Calculated properties

amorphous HfO₂ with 6.7 OH/nm², reaction O-H* + Y(MeCp)3 → O-Y(MeCp)2* + MeCpH (Y(MeCp)3 = tris(methylcyclopentadienyl)yttrium) at a full inhibitor layer of aniline (bound by aniline + OH* → C6H6N* + H2O; 4.2 per nm²), 1.19 nm² cell, gas at 10 Pa; transition-state theory on r2SCAN+rVV10 (remark: not checked against measurements; a surface atom is drawn up, over an unknown barrier; from a constrained structure, not a true saddle; one patch of a glass that a learned potential made; the final products' energy is unknown; with estimated vibrations); log10 of the net rate per site in s⁻¹, ignoring competing reactions (150 °C) -32.7; log10 of the net rate per site in s⁻¹, ignoring competing reactions (250 °C) -27.1; log10 of the net rate per site in s⁻¹, ignoring competing reactions (350 °C) -23.2
bare Ru(0001), reaction C9H22NO3Si* → C9H21NO3Si + H* at a full inhibitor layer of (3-aminopropyl)triethoxysilane (bound by APTES → SiC9H22NO3* + ½ H2; 1.3 per nm²), 1.57 nm² cell; r2SCAN+rVV10 (remark: this method missed its lab check on layers' densities and losses); activation barrier 0.50 eV; reaction energy (to the adsorbed products) -0.35 eV; reaction energy (to the separated products) 3.29 eV; desorption energy of the gaseous product 3.64 eV
bare Mo(110) surface, reaction MoF6 → MoF5* + F* at a full inhibitor layer of butanal (bound by butanal → C4H7O* + ½ H2; 5.9 per nm²), less one molecule per cell,, 1.54 nm² cell, gas at 10 Pa; transition-state theory on r2SCAN+rVV10 (remark: not checked against measurements; from a constrained structure, not a true saddle; other bonds change too; the adsorbed precursor is ionized, so this holds only at about one per cell; the inhibitors move aside, over an unknown barrier; the product can fall back, so it assumes a further step that takes 1 s; the top may be a constrained point on the way into the layer; with estimated vibrations); log10 of the net rate per site in s⁻¹, ignoring competing reactions (250 °C) 4.2; log10 of the net rate per site in s⁻¹, ignoring competing reactions (400 °C) 4.1; log10 of the net rate per site in s⁻¹, ignoring competing reactions (550 °C) 3.5
4H-SiC(0001), with one H on each top Si atom, reaction Si-H* + HfCp(NMe2)3 → Si-NMe2* + HfH(C5H5)(NMe2)2 (HfCp(NMe2)3 = (cyclopentadienyl)tris(dimethylamido)hafnium), 0.98 nm² cell, gas at 10 Pa; transition-state theory on rev-vdW-DF2//r2SCAN+rVV10 (remark: this method missed its lab check on sticking probabilities; on the hexagonally stacked one of this polytype's two terraces; with estimated vibrations); log10 of the net rate per site in s⁻¹, ignoring competing reactions (150 °C) -32.6; log10 of the net rate per site in s⁻¹, ignoring competing reactions (250 °C) -27.2; log10 of the net rate per site in s⁻¹, ignoring competing reactions (350 °C) -23.5; log10 of the net rate per site in s⁻¹, ignoring competing reactions (450 °C) -20.8
bare Cu(111) surface, reaction [C6H6N]* + HfCp2Me2 → Me* + [C6H6N]Hf(C5H5)2Me (HfCp2Me2 = bis(cyclopentadienyl)dimethylhafnium) at a full inhibitor layer of aniline (bound by aniline → C6H6N* + ½ H2; 5.4 per nm²), 1.48 nm² cell, gas at 10 Pa; transition-state theory on r2SCAN+rVV10 (remark: not checked against measurements; a higher saddle may lie on the way; a surface atom is drawn up, over an unknown barrier; an inhibitor lifts off the surface, over an unknown barrier; from a constrained structure, not a true saddle; includes a rearrangement of the surface; the top may be a constrained point on the way into the layer; with estimated vibrations); Arrhenius activation energy of the reaction from the adsorbed state (250 °C) 2.15 eV; log10 of the prefactor of the reaction from the adsorbed state in s⁻¹ (250 °C) 12.0; log10 of the rate constant of the reaction from the adsorbed state in s⁻¹ (250 °C) -8.7; log10 of the reverse rate constant in s⁻¹ (250 °C) 0.9; log10 of the reaction probability per collision (250 °C) -22.9
OH/NH-covered β-Si₃N₄(0001), with 6.0 OH nm⁻² and 6.0 NH nm⁻², reaction O-H* + Ru(C6H6)(chd) → O-Ru(C6H6)(chd·H)* (Ru(C6H6)(chd) = (benzene)(1,3-cyclohexadiene)ruthenium), 1.50 nm² cell; optB88-vdW//r2SCAN+rVV10 (remark: r2SCAN+rVV10 missed its lab check on barriers; a lower path may exist; the saddle may be that of another motion; the slab has a lower form); activation barrier (from the adsorbed state) 0.73 eV; transition-state energy (relative to the separated reactants) -0.13 eV
amorphous SiO₂ with 4.1 OH/nm², bis(hexafluoroacetylacetonato)copper adsorbed on a full inhibitor layer of (dimethylamino)trimethylsilane (bound by SiMe3(NMe2) + H* → SiC3H9* + C2H7N; 2.8 per nm²), less one molecule per cell,, 1.45 nm² cell; transition-state theory on HSE06-D3(BJ)//r2SCAN+rVV10 (remark: not checked against measurements; one patch of a glass that a learned potential made; the slab has a lower form; with estimated vibrations); Arrhenius activation energy of molecular desorption (250 °C) 0.77 eV; log10 of the rate constant of molecular desorption in s⁻¹ (150 °C) 9.3; log10 of the rate constant of molecular desorption in s⁻¹ (250 °C) 11.0; log10 of the rate constant of molecular desorption in s⁻¹ (350 °C) 12.2
OH-covered wurtzite CoO(0001) (5.7 bridging OH/nm²) as a model for the native oxide on Co, reaction RuCpEt(CO)2 → Ru(C5H5)(CO)2* + Et* (RuCpEt(CO)2 = dicarbonyl(cyclopentadienyl)(ethyl)ruthenium), 1.40 nm² cell; rev-vdW-DF2//r2SCAN+rVV10 (remark: not checked against measurements; this method nearly closes the oxide's gap); reaction energy (from the separated reactants to the adsorbed products) 0.17 eV
bare TiN(100) slab, reaction [C4H9S]* + Si2Cl6 → Cl* + [C4H9S]Si(SiCl3)Cl2 at a full inhibitor layer of butanethiol (bound by BuSH → C4H9S* + ½ H2; 5.6 per nm²), 1.78 nm² cell, gas at 10 Pa; transition-state theory on r2SCAN+rVV10 (remark: not checked against measurements; from a constrained structure, not a true saddle; the reference layer relaxed to a lower form; the top may be a constrained point on the way into the layer; with estimated vibrations); Arrhenius activation energy of the reaction from the adsorbed state (400 °C) 3.45 eV; log10 of the prefactor of the reaction from the adsorbed state in s⁻¹ (400 °C) 11.8; log10 of the rate constant of the reaction from the adsorbed state in s⁻¹ (400 °C) -14.1; log10 of the reaction probability per collision (400 °C) -29.3
bare W(110) surface, reaction MoO2Br2 → MoO2Br2* (between the inhibitors) at a full inhibitor layer of butanethiol (bound by BuSH → C4H9S* + ½ H2; 6.1 per nm²), less one molecule per cell,, 1.48 nm² cell; rev-vdW-DF2//r2SCAN+rVV10 (remark: not checked against measurements; the adsorbed precursor is ionized, so this holds only at about one per cell; the inhibitors move aside, over an unknown barrier; the reference layer relaxed to a lower form; the top may be a constrained point on the way into the layer); activation barrier (from the adsorbed state) 0.67 eV
amorphous MoO₃ with 4.1 OH/nm² (model of the native oxide on Mo), reaction Ru(PhEt)(Et-chd) → Ru(PhEt)* + Et-chd (Ru(PhEt)(Et-chd) = (1-ethyl-1,4-cyclohexadiene)(ethylbenzene)ruthenium), 1.46 nm² cell; optB88-vdW//r2SCAN+rVV10 (remark: not checked against measurements; one patch of a glass that a learned potential made); reaction energy (from the separated reactants to the separated products) -1.14 eV
adsorbate-free amorphous Al₂O₃, reaction Ru(tmm)(CO)3 → RuC7H6O3* (in which its C bonds to the surface's O; Ru(tmm)(CO)3 = tricarbonyl(trimethylenemethane)ruthenium), 1.11 nm² cell; ωB97M-V//r2SCAN+rVV10 (remark: not checked against measurements; one patch of a glass that a learned potential made); reaction energy (from the separated reactants to the adsorbed products) -1.21 eV
Si(100)-(2×1), with one H on each dimer atom, carrying the product of Si-H* + Ru(dmpd)2 → Si-Ru(dmpd)* + Hdmpd (with further changes of bonds), reaction RuH(dmpd)* + H2 → RuH2* + Hdmpd, 1.18 nm² cell; r2SCAN+rVV10 (remark: not checked against measurements; other bonds change too; the precursor's own reaction is doubtful); reaction energy (from the separated reactants to the adsorbed products) -0.03 eV; reaction energy (from the separated reactants to the separated products) 1.72 eV; desorption energy of the gaseous product 1.75 eV